Simulation summary

Crystal & Space group & Case & Functional & N(E) within ~0.2 eV of E$_F$ [states/eV per atom] \\
\hline
Pd$_2$Si & P6$_3$/mmc, no. 194 & P = 4.5 GPa & r2SCAN meta-GGA & 0.414 \\
cubic PbVO3 & Pm-3m & - & DFT (PBE) & 0.383 \\
NbSeS & - & sheet & DFT (PBEsol) & 0.887 \\
PtOTe & P3m1, no. 156 & - & r2SCAN+rVV10 & 0.077 \\